CaAl6 (space group Cmmm, No. 65); r²SCAN; ρ_calc: 2.44 g/cm³; energy above the lowest-energy combination of other phases: 65 meV atom⁻¹; cohesive energy (E_coh): 3.47 eV atom⁻¹; total DOS at the Fermi energy: 0.48 per eV per atom
Y2Zr3Si3 (space group Cmcm); r²SCAN; ρ_calc: 5.25 g/cm³; energy above the lowest-energy combination of other phases: 60 meV atom⁻¹; cohesive energy (E_coh): 5.70 eV atom⁻¹; total DOS at the Fermi energy: 0.71 per eV per atom
dilute solid solution of indium in silver held at 445 °C and −0.5 GPa; our DFT code (LDA) (remark: positive pressure is hydrostatic tension); binding energy of the solute–vacancy pair: 0.128 eV; exchange barrier: 0.526 eV; log10 solute diff. coeff. (cm2/s): -15.12
Ac2BiI2 (space group R-3m, No. 166); optB86b-vdW; V/N: 43.0 A^3/atom
La2CI2 (space group R-3m, No. 166); HSE06; calculated VBM–CBM gap: 0.97 eV
hexagonal boron nitride containing substitutional carbon at B(-1,0), B(1,1), N(0,0) and N(1,0), oxygen at N(0,-1) and beryllium at B(0,-1) under a strain of (−1%, −1%); our DFT code (PBE); zero-phonon energy E_ZPL: 2.431 eV; total Huang–Rhys factor S: 1.59; τ_rad: 6.73 ns; dipole moment difference between excited and ground states: 9.92 D; triplet-state energy: 2.06 eV
AlN, doped with 10^16 cm⁻³ Mg, grown at 1100 °C with anion share 0.8 and 10^−1 bar of hydrogen, annealed at 800 °C; our DFT code (r2SCAN) (remark: hydrogen from H2 or its compound with the anion, whichever gives it the lower chemical potential); Fermi energy εF at a temperature of 300 K: 0.282 eV; supersaturation of the dopant: -1.10 eV
4H-SiC, doped with 10^18.4 cm⁻³ Al, grown at 2200 °C with anion share 1; VASP (PBEsol with hybrid band edges); base-10 logarithm of the hole concentration per cm³: 16.15; acceptor ionisation energy: 0.354 eV; log₁₀ of the charge carried by compensating defects in e per cm³: 15.15; supersaturation of the dopant: -1.52 eV
SrPtF6 (space group R-3, No. 148); r²SCAN; ρ_calc: 5.26 g/cm³; energy above the lowest-energy combination of other phases: 27 meV atom⁻¹; cohesive energy (E_coh): 4.19 eV atom⁻¹
Ca4GeN4 (space group P-43n, No. 218); r²SCAN; magnetization M: 0.00 μB per atom
TbPdGa2 (space group Cmcm), (010) surface; RPBE; non-dissociative N2 adsorption energy with the RPBE functional: -0.28 eV
WS2–17% WSe2 solid solution with 10^20.58 cm⁻³ Nb doping, grown at 1100 °C (anion share 0.9); HSE06 defect energies with mass action (remark: an upper limit); log₁₀ of the charge carried by compensating defects in e per cm³: 12
B in Si(001) at −3% strain under Cl at Δμ = −0.27 eV; r²SCAN; surface formation energy: 0.682 J m⁻²; chemical potential for surface clearing: -0.947 eV; distance in chemical potential to a phase boundary: 0.68 eV; ΔE_seg: 0.139 eV
BaLaSnS (space group Cmcm); r²SCAN; E_f: -1.65 eV atom⁻¹
AuAl5S8 (space group F-43m); r2SCAN+rVV10; E_f: -1.10 eV atom⁻¹
ZrPt(011) slab (space group Pmma, No. 51); r2SCAN+rVV10; surface energy per unit area: 1.92 J m⁻²
CaNi2B2 (space group I4/mmm); r²SCAN; magnetization M: 0.09 μB per atom
RuSi4P4 (space group P1, No. 1); HSE06; calculated lowest direct bandgap: 2.42 eV
Cu2O:Li ([Li] = 10^16.1 cm⁻³, growth temperature 890 °C, anion share 1); HSE06 defect energies in mass-action equilibrium; log₁₀ of the charge carried by compensating defects in e per cm³: 14.17
Y2Os5B4 (space group Fmmm, No. 69); r²SCAN; magnetization M: 0.00 μB per atom
tungsten aluminum boride MAB phase; r2SCAN+rVV10; ρ_calc: 10.69 g/cm³; energy above the lowest-energy combination of other phases: -32 meV atom⁻¹; cohesive energy (E_coh): 6.47 eV atom⁻¹; total DOS at the Fermi energy: 0.19 per eV per atom
Ba3(PO4)2 (space group R-3m); DD-r2SCANH with spin-orbit coupling; energy by which the lowest direct gap exceeds the band gap with the DD-r2SCANH functional: 0.04 eV
Ba2Ag10S7 (space group P1, No. 1); r²SCAN; V/N: 21.8 A^3/atom
SrCu5 (space group Cmcm); r²SCAN; magnetization M: 0.00 μB per atom